crystal; symmetry; case; method; remark; result
Ta4AlC3 MAX phase; -; Ru at the Ta position (Ru_Ta) (6-fold site), 12.5% Ru-doped; MS2; -; D(E) averaged from about 0.4 eV below to about 0.4 eV above E_F 0.358 states/eV per atom
PtAu3; P-6m2; -; LDA; doubtful; D(E) averaged from about 0.4 eV below to about 0.4 eV above E_F 0.419 states/eV per atom
Ti3Pd2Al2; R-3m; neutral Al antisite on the Ti site (Al_Ti) (next to 6 Al, 4 Pd and 4 Ti), simulation box of 28 atoms; r2SCAN; -; "D(E) averaged from about 0.4 eV below to about 0.4 eV above E_F 0.536 states/eV per atom; electron spin polarization in an energy window around E_F 18.44 %; total spin magnetic moment of the cell 12.87 μB; largest on-site spin moment 1.258 μB"
MoVS3Te; P3m1; I at the Te position (I_Te) (next to 3 Mo), 16.7% I-doped; r²SCAN+rVV10; -; "D(E) averaged from about 0.4 eV below to about 0.4 eV above E_F 0.318 states/eV per atom; electron spin polarization in an energy window around E_F -13.66 %; total spin magnetic moment of the cell 5.749 μB; largest on-site spin moment 1.195 μB"
LaRuFeP2; I-4m2; Lu substituting for La, 1 in 5; r²SCAN+SOC; -; D(E) averaged from about 0.4 eV below to about 0.4 eV above E_F 0.510 states/eV per atom
Pt2Pd3; I4/mmm; neutral Pd vacancy (V_Pd) (next to 4 Pd and 8 Pt), simulation box of 25 atoms; r²SCAN+SOC; -; D(E) averaged from about 0.4 eV below to about 0.4 eV above E_F 1.418 states/eV per atom
Ti5Ru6Al; Immm; -; r2SCAN; -; D(E) averaged from about 0.4 eV below to about 0.4 eV above E_F 0.309 states/eV per atom
TiPd4Au3; I4/mmm; neutral Au antisite on the Ti site (Au_Ti), simulation box of 32 atoms; PBEsol; -; D(E) averaged from about 0.4 eV below to about 0.4 eV above E_F 0.486 states/eV per atom